CaMnO₃(010)/monoclinic BiVO₄(010) interface, lattice match 2 / r2SCAN+rVV10 / ideal work of separation 1.85 J/m2 / shortest interatomic distance across the interface 1.94 Å / interface dipole Δ 0.198 eV
I-42d CuAlTe2(110) on F-43m ZnTe(110) / r2SCAN+rVV10 / ideal work of separation 0.934 J/m2 / shortest interatomic distance across the interface 2.55 Å / interface dipole Δ 0.149 eV
C2/m As2Te3(100) on P4/nmm LaSF(001) / r2SCAN+rVV10 / ideal work of separation 0.325 J/m2 / shortest interatomic distance across the interface 3.38 Å / interface dipole Δ -0.347 eV
RuAl(100)/AgCu₂PS₄(010) interface / r2SCAN+rVV10 (remark: this method failed a lab check: work of separation) / ideal work of separation 3.12 J/m2
BaSnO₃(110)/GaAs(110) interface / r2SCAN+rVV10 / ideal work of separation 1.40 J/m2 / shortest interatomic distance across the interface 1.94 Å / interface dipole Δ -0.817 eV
Cu(110)/Sc₂S₃(001) interface / r2SCAN+rVV10 (remark: this method failed a lab check: work of separation) / ideal work of separation 1.36 J/m2
Pm-3m MgPd(100) on P4/nmm Ba2OTe(001) / r2SCAN+rVV10 (remark: this method failed a lab check: work of separation) / ideal work of separation 1.19 J/m2
Fm-3m PbSe(110) on Ia-3 Lu2O3(110) / r2SCAN+rVV10 / ideal work of separation 0.774 J/m2 / shortest interatomic distance across the interface 2.27 Å / interface dipole Δ 0.938 eV
Sb₂Te(0001)/Ti₅Si₃(0001) interface / r2SCAN+rVV10 / ideal work of separation 2.10 J/m2 / shortest interatomic distance across the interface 2.75 Å / ΔΦ (Sb₂Te relative to Ti₅Si₃) 1.42 eV
Sn(100)/Ti₂O(101̄0) interface / r2SCAN+rVV10 / ideal work of separation 3.27 J/m2 / shortest interatomic distance across the interface 2.67 Å / ΔΦ (Sn relative to Ti₂O) 0.359 eV
Ti(101̄1)/CaGe₂O₅(101̄) interface / r2SCAN+rVV10 (remark: this method failed a lab check: work of separation) / ideal work of separation 5.42 J/m2
NdSe(100)/LaRh(010) interface / r2SCAN+rVV10 / ideal work of separation 0.949 J/m2 / shortest interatomic distance across the interface 2.58 Å / ΔΦ (NdSe relative to LaRh) -0.292 eV